{"formula": "BaSr3In4As2P2", "sg": "I4mm", "case": "1 + 1 superlattice", "xc": "PET-MAD-S 1.6 (machine-learned potential)", "bulk modulus B [GPa]": 35}
{"formula": "orthorhombic Co1 Ni1 Ta4", "sg": "Cmme", "case": "(1,1) superlattice", "xc": "EAM (force field)", "bulk modulus B [GPa]": 163}
{"formula": "triclinic ordered NiZr0.5Ti0.5", "sg": "P-1", "case": "(4,4) superlattice", "xc": "PET-OMat-S (machine-learned potential)", "bulk modulus B [GPa]": 142}
{"formula": "In2AsP", "sg": "P4/mmm", "case": "1 + 1 superlattice", "xc": "SOGGA", "bulk modulus B [GPa]": 81}
{"formula": "monoclinic C3 N6 Sc1 Y1", "sg": "P21/m", "case": "(2,2) superlattice", "xc": "PET-OMAD-S (machine-learned potential)", "bulk modulus B [GPa]": 110}
{"formula": "tetragonal As2 Ba1 Co1 Rh1", "sg": "I-4m2", "xc": "PET-OMat-S (machine-learned potential)", "bulk modulus B [GPa]": 62}
{"formula": "orthorhombic Ir1 Pt1 Si2", "sg": "Pmc21", "case": "(1,1) superlattice", "xc": "MACE-MPA-0 (machine-learned potential)", "bulk modulus B [GPa]": 208}
{"formula": "trigonal Pb2 Sr1", "sg": "P-3m1", "xc": "PET-OMAD-S (machine-learned potential)", "bulk modulus B [GPa]": 31}
{"formula": "trigonal Ni6 Pd1 Pt1", "sg": "P-3m1", "case": "(2,2) superlattice", "xc": "EAM (force field)", "bulk modulus B [GPa]": 180}
{"formula": "cubic Al2 Ni1", "sg": "Fm-3m", "xc": "r²SCAN", "bulk modulus B [GPa]": 122}
{"formula": "cubic Rh3 Sn1", "sg": "Pm-3m", "xc": "PET-OMAD-S (machine-learned potential)", "bulk modulus B [GPa]": 220}
{"formula": "monoclinic Mg1 Mn1 O8 W2", "sg": "P2", "case": "(1,1) superlattice", "xc": "PET-OMat-S (machine-learned potential)", "remark": "not the ground state", "bulk modulus B [GPa]": 129}